Simulation summary

At the LDA level, Cs$_2$SnS$_2$O$_8$ in No. 166 shows a mean atomic volume of 15.3 Å³ per atom.
According to HSE06, NbRuCu2 in P4/mmm has an enthalpy of formation of -0.02 eV per atom.